WC-type tantalum(IV) carbide, O on the C site, 1-in-18 replacement by PBEsol => density of states N(E) averaged over approximately EF ± 0.4 eV 0.691 states/eV per atom
trigonal AlBCO [#156], 2D slab, number of layers: 2 by rev-vdW-DF2 (remark: doubtful) => ionization potential 3.97 eV
Pb5Se3Te2 [C2/m], (100) surface, 19.1 Å film by LDA => computed bandgap 0.59 eV
rhombohedral Li2BiAsO6 [#146], neutral interstitial Bi, supercell of 40 atoms by HSE06@PBE => computed maximum gap around the Fermi energy 2.115 eV, computed E_LUMO − E_HOMO 1.082 eV, total spin moment per cell 1 μ_B, max. atomic spin moment ms 0.147 μ_B
cubic CdNi2O4 [#227] by r²SCAN (remark: doubtful: it includes the strain energy of another functional's geometry) => formation energy from the elements -1.10 eV/atom
monoclinic PdNi3Ge2Si2 [#6], neutral Pd vacancy, supercell of 32 atoms by r²SCAN => density of states N(E) averaged over approximately EF ± 0.4 eV 0.293 states/eV per atom
orthorhombic LaNi2Si2 [#69] by PBE => volume per atom 16.6 Å³/atom
PtNiCuZn [Pmm2], (110) surface, 4.3 Å film by PET-OMat-S (machine-learned potential) => surface energy γ 1.33 J/m^2